First-principles data

crystal & space group & functional & remark & result \\
\hline
Bi2ZnO4 & Cc & r2SCAN+rVV10 & - & density 8.66 g/cm³; energy above competing phases 74 meV/atom; cohesive energy 3.93 eV/atom \\
tetragonal hafnium zirconium oxide (HfZr2O6) & I4_1/amd & DFT-r2SCAN & - & formation energy -3.72 eV per atom \\
triclinic tin germanide (Sn6Ge) & P-1 & DFT-r2SCAN & - & density 5.57 g/cm³; energy above competing phases 17 meV/atom; cohesive energy 3.33 eV/atom; states at Fermi level 0.01 per eV per atom \\
monoclinic Cu3(SeO3)2F2 & C2/m & r2SCAN+U+rVV10 & - & volume 13.1 Å³ per atom \\
monoclinic barium lanthanum manganese oxide (BaLa2MnO6) & C2/m & r2SCAN+U & the magnetic order is undecided & largest atomic moment 2.68 μB; magnetisation 0.22 T; lead of parallel spins over the best other order 0.0 meV per magnetic atom \\
monoclinic cesium bismuth vanadium oxide (CsBi2VO6) & P2_1/m & G0W0@r2SCAN (with r2SCAN's spin-orbit coupling added) & - & calculated least direct gap by G0W0 with spin-orbit coupling 4.30 eV; calculated excess of the least direct gap over the band gap by G0W0 with spin-orbit coupling 0.09 eV \\
BaCoGaN2 & R-3m & DFT-r2SCAN & - & calculated band gap 0.00 eV \\
Mg(VO)2(PO4)2 & C2/m & r2SCAN+U & - & largest atomic moment 0.72 μB; magnetisation 0.00 T; lead of parallel spins over the best other order -1 meV per magnetic atom \\
orthorhombic nickel scandium fluoride (NiScF7) & Imma & the RPA on formation and cohesion (on r2SCAN's orbitals) & - & formation energy by the RPA -2.54 eV per atom; cohesive energy by the RPA 4.01 eV per atom \\
monoclinic Ba2CuO2(BO3) & P2/m & DFT-r2SCAN & - & density 4.92 g/cm³; energy above competing phases 36 meV/atom; cohesive energy 5.53 eV/atom \\
monoclinic lithium copper manganese oxide (LiCuMn2O4) & C2/m & r2SCAN+U & - & largest atomic moment 3.33 μB; magnetisation 0.00 T; lead of parallel spins over the best other order -40 meV per magnetic atom \\
orthorhombic magnesium boride (Mg5B4) & Immm & DFT-r2SCAN & - & density 2.25 g/cm³; energy above competing phases 102 meV/atom; cohesive energy 3.72 eV/atom; states at Fermi level 0.19 per eV per atom \\